{"formula": "IrCoCuAl3", "sg": "P4mm", "case": "Si_Al (next to 4 Cu and 4 Ir), 1/12 substitution", "xc": "DFT (LDA)", "remark": "doubtful: it includes the strain energy of another functional's geometry", "substitution energy E_sub [eV]": 0.82}
{"formula": "C", "sg": "I41/amd", "case": "neutral C vacancy, under -1% of biaxial strain in the (001) plane, 32-atom cell, from the pure elements", "xc": "AIREBO (force field)", "formation enthalpy [eV]": 7.06, "experiment": "C (graphite, P63/mmc): vacancy formation energy = 7 eV (experimental estimate)"}
{"formula": "CoCrS2Br2", "sg": "Pmm2", "case": "sheet, 1 layer", "xc": "DFT (LDA)", "remark": "doubtful", "average DOS within approximately ±0.2 eV of the Fermi level [states/eV per atom]": 0.279, "electron spin polarization in an energy window around E_F [%]": 19.54}
{"formula": "wurtzite cadmium sulphide (10-10) surface", "case": "7.2 Å slab", "xc": "DFT-PBEsol", "average nearest-neighbour interatomic distance [Å]": 2.445, "film thickness (nucleus to nucleus) [Å]": 5.258, "minimum atomic pair distance r_min [Å]": 2.408}
{"formula": "FeCoNi (11-20) surface", "sg": "P3m1", "case": "3.8 Å slab", "xc": "PW91", "remark": "doubtful: it includes the strain energy of another functional's geometry", "surface energy γ [J/m²]": 2.53}
{"formula": "Pt3Ni5Si8", "sg": "Pm", "case": "Au substituting for Ni (site 5 of 5), 1 in 10", "xc": "DFT-PBE", "unit-cell edge length a [Å]": 5.392, "b lattice parameter [Å]": 3.492, "lattice parameter c [Å]": 11.70, "mean dopant-site bond length (CN = 10) [Å]": 2.682, "change in cell volume per atom [%]": 2.319}
{"formula": "VTaC2", "sg": "R-3m", "case": "neutral v_Ta, pure-element reservoirs, 28-atom supercell", "xc": "rVV10", "remark": "doubtful: it includes the strain energy of another functional's geometry", "formation enthalpy [eV]": 3.38}
{"formula": "In3NAsSb", "sg": "P3m1", "xc": "DFT-PBE", "K_0 [GPa]": 50}
{"formula": "MgY2C2", "sg": "P-6m2", "case": "(11-20) surface, 7.5 Å film", "xc": "DFT (LDA)", "ionization potential (IP) [eV]": 3.12}
{"formula": "yttrium niobate (YNbO4)", "sg": "P2/c", "xc": "DFT-PBE", "remark": "doubtful: it includes the strain energy of another functional's geometry", "formation energy [eV/atom]": -3.23}
{"formula": "Hf2ZrMoPb2", "sg": "C2/m", "case": "neutral V_Zr, 36-atom simulation cell", "xc": "DFT-PBEsol", "average DOS within approximately ±0.4 eV of the Fermi level [states/eV per atom]": 0.635}
{"formula": "SnGe3 (11-20) surface", "sg": "P3m1", "case": "8.3 Å thick hydrogen-passivated film", "xc": "DFT-PBEsol", "E_vac − E_CBM [eV]": 3.52}
{"formula": "calcite-type nickel(II) carbonate", "xc": "DFT-PBEsol", "remark": "not the ground state", "net magnetic moment μ [μB per atom]": 0.40}
{"formula": "WMoS2Se2", "sg": "P3m1", "xc": "PBE+D3(BJ)", "unit-cell edge length a [Å]": 3.212, "lattice parameter c [Å]": 24.83}
{"formula": "Ba2CaMoO6", "sg": "I4/m", "case": "F substituting for O (6-fold site), 16.7% F", "xc": "BLYP", "total spin magnetic moment of the cell [μB]": 1, "maximum site-projected spin moment [μB]": 0.433}
{"formula": "RuCuAg", "sg": "I4mm", "xc": "PET-OMAD-S (machine-learned potential)", "formation energy [eV/atom]": 0.38}